Computed values

At the rev-vdW-DF2 level, the reaction CH3CH2CH2CH3* → CH3CH2CH2CH2* + H* on Al/Rh-terminated RhAl(110) (remark: this method missed its lab check) shows an activation barrier relative to the adsorbed reactant of 0.86 eV and an apparent activation energy relative to the gas-phase reactant of 0.36 eV.
According to PBEsol on r2SCAN+rVV10 geometries, the 4-formula-unit SrTiO3 perovskite supercell with 1 La substituted for Sr and 1 Al for Ti (lowest arrangement found, (111) film at 0% biaxial strain, space group P1, pseudocubic axes a ≤ b ≤ c) (remark: not checked against measurements; for one orientation of the dopants) has a mean Z*aa(Sr) of 2.59 e, a ⟨Z*bb⟩ of Sr of 2.52 e, an average c-axis Born charge of strontium of 2.65 e, a mean Z*aa(La) of 4.11 e, a ⟨Z*bb⟩ of La of 4.39 e and an average c-axis Born charge of lanthanum of 4.32 e.